Simulation summary

| Formula | System | Functional | Remark | Result |
|---|---|---|---|---|
| bare RuAl (110) substrate | surface Ru atom (bonded to H, 6 Al and 4 Ru; level with the adsorbate-free surface's top heavy atom; one of 2 alike) beside reacted SiH4 (split into SiH2 (on Ru) and 2 × H (on Ru)), coverage 1.00 per nm² | r²SCAN ΔSCF on r²SCAN+rVV10 geometries | its lab check passed, but had no case like this; its calibration, in a metal, may not carry over; other products may be lower | Ru 3d5/2 binding energy (referenced to the Fermi level, calibrated to one measured line) 278.66 eV |
| bare Mo(110) surface | surface Mo atom (bonded to 10 Mo, and to C and W of the adsorbate; level with the adsorbate-free surface's top heavy atom) beside the adsorbed product of the step W(CO)6 → W(CO)5* + CO*, coverage 0.89 per nm² | RPBE ΔSCF on r²SCAN+rVV10 geometries | its lab check passed, but had no case like this; the product may have lower forms | Mo 3d5/2 binding energy (referenced to the Fermi level, calibrated to one measured line) 227.68 eV; Mo 3d5/2 core-level shift with respect to the substrate line -0.22 eV |
| amorphous InGaZnO4 | O atom (bonded to 1 In, 1 Ga and 1 Zn; 2.70 Å from the defect) at an O vacancy holding two H (charge 0; as two H on metals; the missing O was bonded to 3 In and 1 Zn; nearest metals In at 1.8 Å, Zn at 2.0 Å, In at 2.2 Å, In at 2.6 Å and Ga at 3.5 Å) | HSE06 on r²SCAN geometries | such values missed their lab check; a learned potential made the glass; includes a lasting rearrangement of the glass | ¹⁷O QCC (C_Q) 5.15 MHz |
| amorphous multicomponent oxide with In, Ga and Zn cations in a mole ratio of 1:3:2 | O atom (bonded to 1 In, 1 Ga and 1 Zn at 1.81 to 2.11 Å) (the lower in coupling of 2 such), defect-free, quenched sample 7 | r2SCAN meta-GGA | such values missed their lab check; a learned potential made the glass | ¹⁷O QCC (C_Q) 5.30 MHz; ηQ 0.70 |